Calculations on the dissociation of adsorbed Ru(CO)5 to adsorbed Ru(CO)4 and CO on the Ru(0001) surface with NH preadsorbed at a coverage of 7.5 nm⁻² (simulation cell of 1.59 nm² in the surface plane) with harmonic transition-state theory on optB88-vdW//rev-vdW-DF2 (remark: the same calculation in rev-vdW-DF2 missed its lab check on clean surfaces' barriers; the layer has a lower arrangement that the search missed; any barrier to entering the layer is left out; may be too fast, as any rise to the separated fragments isn't counted) yield a log10 of the reactive sticking coefficient at 300 °C, neglecting site blocking by the layer of 0.0. With LC-ωPBE-D3(BJ)/SMD//B3LYP-D4, we obtain for aqueous acid attack by H3O⁺ on cluster-modeled AlN (AlCl2(H2O)-NH2) with hydrolytic Al-N bond rupture (hydrolytic pathway, 1 M etchant, 3 added explicit waters) (remark: this method missed its lab check; includes the metal's uptake of water; the metal may hold too few waters) a Gibbs energy change ΔG for forming the prereaction complex from the separated reactants at 25 °C of -15.4 kJ mol⁻¹, a ΔG(TS) relative to separated reactants (Al–N bond breaking, H transfer, 25 °C) of 44.6 kJ mol⁻¹ and a relative free energy of the product complex (PC) at 25 °C, with the sum of the isolated reactants set to zero of -14.6 kJ mol⁻¹. With r²SCAN+rVV10, we obtain for a freestanding ZrO2 membrane with (011) faces and 8 cation layers, derived from the polar oIII polymorph (Pca2_1) (c-axis polarization, substitution of 2 F for one O on both sides of the slab (3 per side, cell area 38 Å²)) (remark: not checked against measurements) a mean d(F–cation) of interior F with 2 cation neighbours of 2.17 Å and a mean net atomic charge (Bader) of F with 2 nearest-neighbour cations, film interior of -0.80 e. Calculations on the ligand transfer Cl* + CH3COOH → CH3COO* + HCl, which hands CH3COO to a top Cu atom (originally bonded to 3 Cl) on CuCl (110) (lateral cell area of 1.60 nm²) with rev-vdW-DF2//r²SCAN+rVV10 (remark: not checked against measurements; the whole slab distorted, so it may not be the real surface) yield an adsorption energy of the unreacted molecule (negative = exothermic) of -0.63 eV and a reaction energy with the surface in its lowest-energy configuration found, separated reactants to separated products of 0.52 eV. With r²SCAN with HSE06 band edges, we obtain for the point defect C_{i} in zincblende zinc(II) sulfide [#216] (dopant-favourable growth limit, μ_C − μ_C(elemental) = 0 eV) (remark: a lower state may be missing; an unsure finite-size correction; not checked against measurements) a defect formation energy at the valence band maximum (q = +3) of 3.16 eV. With B3LYP-D4/C-PCM, we obtain for the intermediate in the aqueous oxidation of the Si-H bond of SiH(GeH3)2-H (a cluster model of SiGe) by H2O2 with HF (3 further explicit waters, etchant at 1 mol/L, its parts already together, multistep oxidation; at this point: adduct) a Si(central)–H(leaving) bond length of 1.494 Å, a new Si–O bond length of 2.000 Å and a new bond–leaving group bond angle of 78 degrees. Calculations on 2H-MoTe2 (P63/mmc) with Se on 2.08% of the Te sites (5.4×10²⁰ cm⁻³) (bulk layered crystal, periodic array of neutral dopants, at the undoped r2SCAN+rVV10 lattice, no spin-orbit coupling) with LAK on r²SCAN+rVV10 geometries (remark: not checked against measurements) yield an electron–dopant scattering potential (rms matrix element × cell volume) for states 0.59 Å⁻¹ apart and 0.02 eV from the band edge of 6 eV Å³. Calculations on Ir-site Mg at the [1-10] symmetric tilt Σ3 (112) grain boundary in CsCl-type IrAl (solute on the Ir site 1.4 Å away from the interface plane, boundary area of 0.88 nm² per solute atom) with r²SCAN (remark: not checked against measurements) yield a ΔE_seg from a substitutional site in bulk IrAl (negative = attractive) of -0.89 eV. With r²SCAN, we obtain for a Zn atom (bonded to 4 O; 3.41 Å from the defect) at an O vacancy (charge 0; the missing O was bonded to 1 Ga and 3 Zn; nearest metals Zn at 1.4 Å, Zn at 1.8 Å, Zn at 1.9 Å, Ga at 3.0 Å and Zn at 3.4 Å) in a-Ga-Zn-O (cation ratio Ga:Zn = 1:5) (remark: such values missed their lab check; a learned potential made the glass; includes a lasting rearrangement of the glass) a ⁶⁷Zn quadrupole coupling C_Q (eQV_zz/h) of 31.1 MHz and an EFG asymmetry parameter η of 0.49. With transition-state theory on HSE06-D3(BJ)//r²SCAN+rVV10 with a ωB97M-V cluster correction, we obtain for the etch step (*O)3SiF + HF(g) + iPrOH(g) → (*O)2SiF2 + *OH + CH3(CH(CH3)(OH))(g) (HF breaking the Si-O back bond, with iPrOH as the proton's relay) on amorphous SiO2 with 4.1 OH per nm² (at the Si that starts bonded to F at 1.58, O at 1.60, O at 1.61 and O at 1.63 Å, whose 1.61 Å bond breaks, 1.45 nm² cell) (remark: r2SCAN+rVV10 missed its lab check on barriers; a higher saddle may lie on the way; one patch of a glass that a learned potential made; one site of one small amorphous model; the reference surface relaxed to a lower form; the surface is metastable, as it has a lower form) a decadic logarithm of the barrier-crossing rate constant in s⁻¹ from the adsorbed state at 25 °C of -6.5, a decadic logarithm of the barrier-crossing rate constant in s⁻¹ from the adsorbed state at 250 °C of 1.5 and a decadic logarithm of the barrier-crossing rate constant in s⁻¹ from the adsorbed state at 600 °C of 5.7. With transition-state theory with Eckart tunneling on ωB97M-V//ωB97X-D3(BJ), we obtain for the gas-phase protolysis MoO2Cl2 + CH3C(O)OH → MoO2(CH3C(O)O)Cl + HCl (remark: this method missed its lab check on rates) a log10 of the per-collision reaction probability at 100 °C in the high-pressure limit of -8.3, a log10 of the per-collision reaction probability at 200 °C in the high-pressure limit of -7.7, a log10 of the per-collision reaction probability at 300 °C in the high-pressure limit of -7.4 and a log10 of the per-collision reaction probability at 400 °C in the high-pressure limit of -7.1. Calculations on an O atom (bonded to C and Si, and to Cu of the surface) of intact adsorbed SiPh(OMe)3 on bare (111)-oriented copper surface (surface coverage 0.67 nm⁻²) with PBEsol ΔSCF on r²SCAN+rVV10 geometries (remark: not checked against measurements) yield a core-level O 1s binding-energy shift (relative to O bonded to C and Si in gaseous SiPh(OMe)3, after adding the adsorbate-free surface's work function) of -0.21 eV. Calculations on thermal ALD of MoSi2 on Mo/Si-terminated tetragonal MoSi2(110) from MoBr4, then Si2Cl6, then H2 (doses: 10 Pa for 2 s then 100 Pa for 10 s then 100 Pa for 10 s, with 5 s purges) with a mean-field microkinetic model on rev-vdW-DF2 (worse than guessing on published processes) (remark: this model missed its lab check; growth from the precursor alone may be false; some by-products' volatility is assumed; a dose's limit may be the assumed depth at some temperatures) yield an ALD window lower temperature limit, 50–400 °C scan of 150 °C. With r²SCAN, we obtain for Sn diffusion by exchange with a vacancy in niobium subnitride [#162] (on the Nb sublattice, in a pair with one Nb vacancy) a QB(Sn, TS) from Bader charge analysis of 0.05 e, a Sn magnetic moment at the saddle point of 0 μB, a V_rel (saddle point) of 2.6 Å³, a minimum Sn-N distance at the transition state of 2.38 Å and a minimum Sn-Nb distance at the transition state of 2.92 Å. With r²SCAN+rVV10, we obtain for the reaction La-O + NH3 → La-NH2 + H-O of one molecule with one La-O bond in La2Hf2O7 with an amorphous structure (a single representative La–O bond, 2.55 Å, whose attacked La has 8 O nearest neighbours and whose leaving O has 1 Hf and 3 La at angles of 90°, 102° and 103° to it, after the reaction step) (remark: a learned potential made the glass; other bonds change too) a La···O separation of the attacked centre and the leaving atom of 3.25 Å, a r(La_attacked–N_molecule) of 2.73 Å, a N–H distance (N from the molecule, H the transferred atom) of 3.56 Å and a distance between the leaving O and the transferred H of 0.98 Å. With r²SCAN+rVV10//rev-vdW-DF2, we obtain for the reaction Al(CH3CH(CH2)CH3)F2* → Al(CH3CH(CH2)CH3)F* + F* on Al-terminated D023-ZrAl3(110) (remark: the same calculation in rev-vdW-DF2 missed its lab check) an activation energy (Ea) relative to the adsorbed reactant state of 0.56 eV and a transition-state energy relative to the gas-phase reactant of -1.85 eV. Calculations on a recoiling As atom in InGaAs2 (CuAu-ordered zinc blende structure, bonded to 2 Ga and 2 In, 144-atom cell at 0 K, kicked along [1 -0.47 -0.69], 56° from pointing at a bonded neighbour, on a line that passes 1.2 Å from the In atom 4.8 Å ahead, one trajectory after a recoil of 13.1 eV) with r²SCAN molecular dynamics yield a displacement of the primary knock-on atom from its lattice site at 61.86 fs of 2.93 Å, a displacement of the primary knock-on atom from its lattice site at 89.78 fs of 3.66 Å, a displacement of the primary knock-on atom from its lattice site at 136.16 fs of 4.48 Å, a displacement of the primary knock-on atom from its lattice site at 203.66 fs of 5.19 Å, a displacement of the primary knock-on atom from its lattice site at 300.84 fs of 5.89 Å and a displacement of the primary knock-on atom from its lattice site at 450.84 fs of 5.61 Å. Calculations on AlH3(N(CH3)3) adsorbed on Al-terminated RuAl(100) precovered with 7.4 CO per nm² (simulation cell of 1.07 nm² in the surface plane) with optB88-vdW//rev-vdW-DF2 (remark: the same calculation in rev-vdW-DF2 missed its lab check on clean surfaces) yield an adsorption energy ΔE_ads (exothermic negative) of -2.55 eV and an adsorption energy relative to that on the clean surface (positive = destabilized) of -0.47 eV. Calculations on Zr on Ta's site in amorphous Ta40W35Si25 (mean over sites) with r²SCAN (remark: not checked against measurements; a learned potential made the glass; only 2 sites gave a value; sites were chosen for an easy hop of the host's atom) yield a binding energy to a neighboring Ta vacancy (positive = attractive) of 0.45 eV, a migration barrier into a neighboring Ta vacancy of 0.55 eV and a vacancy-hop activation energy relative to Ta self-diffusion (migration barrier difference minus binding energy) of -0.85 eV. With PBE0-D3(BJ)//ωB97X-D3(BJ), we obtain for the gas-phase dissociative ionization e⁻ + Cr(C6H6) → Cr + C6H6⁺ + 2 e⁻ (remark: not checked against measurements) a thermodynamic threshold (T = 0 K) of 9.26 eV. Calculations on Hf on Ta's site in Ta4N5 [I4/m] with r²SCAN yield a partial charge on hafnium from Bader analysis of 2.24 e, a local magnetic moment on Hf of 0 μB, a defect relaxation volume of 2.7 Å³ and a nearest Hf–N separation of 2.13 Å. With r²SCAN+rVV10//rev-vdW-DF2, we obtain for the reaction Co(acac)2(g) + 2 SiH4(g) → CoSi2(s) + 2 CH3CCH(g) + 2 HCHO(g) + 2 CO(g) + 5 H2(g) (acac: acetylacetonate) (remark: this method missed its lab check, putting depositions too far uphill) an electronic contribution to the reaction energy of 7.98 eV, a Gibbs reaction energy at 200 °C, all gases at 1 bar each of 1.61 eV, a Gibbs reaction energy at 300 °C, all gases at 1 bar each of 0.47 eV and a Gibbs reaction energy at 400 °C, all gases at 1 bar each of -0.69 eV. Calculations on an O atom (bonded to 3 In and 1 Ga; 3.07 Å from the defect) at an O vacancy (charge 0; the missing O was bonded to 1 In, 1 Ga and 1 Zn; nearest metals In at 1.8 Å, Ga at 2.5 Å, Zn at 2.6 Å, Zn at 2.7 Å and In at 3.3 Å) in amorphous In-Ga-Zn oxide (In:Ga:Zn = 3:2:1) with r²SCAN (remark: such values missed their lab check; a learned potential made the glass; it may ionize in a larger cell) yield a ¹⁷O quadrupole coupling constant (C_Q) of 2.49 MHz and an EFG asymmetry parameter η of 0.84. Calculations on 2H-phase WS2 (P63/mmc) with 6.25% substitution of Te for S (dopant density 2.3×10²¹ cm⁻³) (bulk layered compound, periodic impurities in the neutral charge state, lattice vectors from r2SCAN+rVV10 before doping, SOC off) with r²SCAN on r²SCAN+rVV10 geometries (remark: not checked against measurements) yield a ratio of free-carrier concentration in the host bands to dopant concentration of 0.00. Calculations on the (Ga_{Si} + Cl_{C}) complex in 4H-carborundum (4H polytype, charge +1, spin 1/2, on the hexagonal site of C and the hexagonal site of Si, about Cs symmetry, nucleus: Cl with 3 Si at 2.22 to 2.47 Å and 1 Ga at 2.36 Å, part of the defect, 2.47 Å from the atom with the most spin) with r²SCAN on HSE06 geometries (remark: the sign means little, as η is near 1) yield a ³⁵Cl nuclear quadrupole coupling constant e²qQ/h of 13.0 MHz. With r²SCAN+rVV10, we obtain for the band of the umbrella of SiH3 bonded to C (one mode per cell) at the reacting site after the step Si2H6(g) → SiH3* + SiH3* (at the two atoms of one dimer (bare Si and bare C)) on otherwise H-terminated Si(001)-2×1 (lateral cell size 2.4 nm²) (remark: not checked against measurements; the product may have lower forms) an integrated IR absorption intensity per cell, polarised along the surface normal of 50 km/mol. Calculations on Ag lattice diffusion in face-centred cubic Rh with RPBE (remark: the same calculation in r2SCAN missed its lab check) yield a diffusion barrier of the Ag_RhV_Rh pair of 1.70 eV. With binary-encounter-Bethe (BEB) theory on G0W0 levels//ωB97X-D3(BJ), we obtain for gaseous VO(OMe)3 (name: trimethoxooxovanadium) (remark: not checked against measurements) a Maxwellian electron-impact ionization rate coefficient at Te = 2 eV of 3e-16 m³/s, a Maxwellian electron-impact ionization rate coefficient at Te = 3 eV of 2.9e-15 m³/s, a Maxwellian electron-impact ionization rate coefficient at Te = 5 eV of 2.1e-14 m³/s and a Maxwellian electron-impact ionization rate coefficient at Te = 10 eV of 1.2e-13 m³/s. With B3LYP-D4/C-PCM, we obtain for aqueous-phase Si–C bond cleavage by H2O in Si(OH)3-CH2Si(OH)3 (SiC or SiCO cluster model) (in neat water with 3 additional explicit waters, associative route) (remark: this method missed its lab check) a rise in G at 25 °C evaluated between the same two points as the ωB97M-V barrier of 167.3 kJ mol⁻¹. With HSE, we obtain for the (O_{N} + Ge_{Si}) complex in β-trisilicon tetranitride [#176] (most favourable atomic arrangement for each defect charge) (remark: not checked against measurements) a charge-state transition level (-1/+1) referenced to the VBM of 2.98 eV, a pressure coefficient of the (+1/-1) transition level relative to the valence band maximum of 4 meV/GPa and a ∂(E_CBM − ε(+1/-1))/∂P of 10 meV/GPa. Calculations on the reaction H2* → 2 H* on Si-terminated tetragonal WSi2(112) precovered with 4.8 CH per nm² (simulation cell of 1.24 nm² in the surface plane) with rev-vdW-DF2 (remark: the surface itself rearranges) yield a length of the breaking H-H bond at the TS of 0.90 Å, a magnitude of the imaginary frequency at the transition state in the rigid-slab approximation of 603 1/cm, a net Bader charge on the adsorbate in the activated complex of -0.20 e and a zero-point energy correction to the forward activation energy of -0.01 eV. Calculations on antipolar orthorhombic Pbca Hf0.5Zr0.5O2 with a calcium cation fraction of 6.25% and a compensating oxygen-vacancy concentration of 3.12% of O sites (in-plane lattice fixed to the polar phase's (001) plane at +2% biaxial strain, most stable orientation of this phase, one Hf15Zr15Ca2O62 special quasirandom structure) with r²SCAN (remark: not checked against measurements) yield a relative energy with respect to the ferroelectric Pca2_1 film of -28.3 meV per formula unit.